First-principles data

At the B2GP-PLYP-D3(BJ)//ωB97X-D3(BJ) level, the gas-phase dissociative ionization e⁻ + HfCl2(OtBu) → HfCl(OtBu) + Cl⁺ + 2 e⁻ (remark: not checked against measurements; the spin-orbit correction may lower a closed shell slightly too much) shows a thermochemical threshold at 0 K of 17.99 eV.
According to ωB97M-V//ωB97X-D3(BJ), the gas-phase dissociative electron attachment e⁻ + TaCl3(NEtMe) → TaCl2(NEtMe) + Cl⁻ (remark: not checked against measurements; a ground state's spin is unsure; spin-contaminated) has a thermochemical threshold at 0 K of 1.02 eV.
According to B2GP-PLYP-D3(BJ)//ωB97X-D3(BJ), the gas-phase dissociative ionization e⁻ + SiCpH → SiH + Cp⁺ + 2 e⁻ (remark: not checked against measurements) has a thermochemical threshold at 0 K of 11.31 eV.
At the B2GP-PLYP-D3(BJ)//ωB97X-D3(BJ) level, ion-pair production in the gas phase (e + CoFCl₂ → CoCl₂⁺ + F⁻ + e) (remark: not checked against measurements) shows a thermochemical threshold at 0 K of 9.90 eV.
At the ωB97M-V//ωB97X-D3(BJ) level, the ionizing electron–ZrCl₄(C₂H₄) collision producing ZrCl₄ + C₂H₄⁺ + 2e in the gas phase (remark: not checked against measurements) shows a thermochemical threshold at 0 K of 10.45 eV.
According to B2GP-PLYP-D3(BJ)//ωB97X-D3(BJ), the gas-phase dissociative ionization e⁻ + BEt3 → BEt2⁺ + C2H5 + 2 e⁻ (remark: not checked against measurements) has a thermochemical threshold at 0 K of 9.99 eV.
At the ωB97M-V//ωB97X-D3(BJ) level, BCl(NCO)⁻ formation by electron attachment to gas-phase BCl₂(NCO) with loss of a neutral chlorine atom (remark: not checked against measurements) shows a thermochemical threshold at 0 K of 3.82 eV.
At the B2GP-PLYP-D3(BJ)//ωB97X-D3(BJ) level, CF₃CF⁻ formation by electron attachment to gas-phase CF₃CHF with loss of a neutral hydrogen atom (parent molecule: 1,2,2,2-tetrafluoroethyl radical) (remark: not checked against measurements) shows a thermochemical threshold at 0 K of 2.29 eV.
At the CCSD(T)//ωB97X-D3(BJ) level, the gas-phase dissociative ionization e⁻ + CFClBrI → CFBrI⁺ + Cl + 2 e⁻ shows a thermochemical threshold at 0 K of 10.94 eV.
At the PBE0-D3(BJ)//ωB97X-D3(BJ) level, the Cl⁻ + Mo(CF₃)Cl₄⁺ (rearranged) ion-pair channel of gas-phase Mo(CF₃)Cl₅ under electron impact (remark: not checked against measurements) shows a thermochemical threshold at 0 K of 6.20 eV.
At the B2GP-PLYP-D3(BJ)//ωB97X-D3(BJ) level, the SnBr₃ + I⁻ channel of DEA to gaseous SnBr₃I (remark: not checked against measurements) shows a thermochemical threshold at 0 K of -0.54 eV.
According to PBE0-D3(BJ)//ωB97X-D3(BJ), the gas-phase dissociative electron attachment e⁻ + NEtMe2 → NMe2⁻ + C2H5 (parent molecule: ethyldimethylamine) (remark: not checked against measurements) has a thermochemical threshold at 0 K of 2.70 eV.